amorphous SiO2 with 4.1 OH per nm², reaction BuSH → SBu* + H* (by S-H scission, opening one of the surface's Si-O bonds; BuSH = butanethiol), 1.45 nm² cell by r²SCAN+rVV10 (remark: one patch of a glass that a learned potential made; the slab has a lower form) → H-O distance of the bond formed in the reaction, in the product geometry 0.98 angstrom, S-Si distance of the bond formed in the reaction, in the product geometry 2.13 angstrom